DFT results

Within r²SCAN, a Zn atom (bonded to 4 O; 3.09 Å from the defect) at interstitial H (charge +1; as a hydroxyl; nearest metals Ga at 2.5 Å, Zn at 2.6 Å, Zn at 2.7 Å, In at 2.7 Å and Zn at 3.1 Å) in InGaZnO₄ in the amorphous state (remark: not checked against measurements; a learned potential made the glass; without the cell's charged background, about 0.2 eV higher per unit of positive charge; with the core hole its sign may differ) is found to have an initial-state Zn 1s binding-energy shift (relative to its element's mean in the defect-free film) of 0.08 eV and an initial-state Zn 1s binding-energy shift (relative to the same atom without the defect) of 0.13 eV.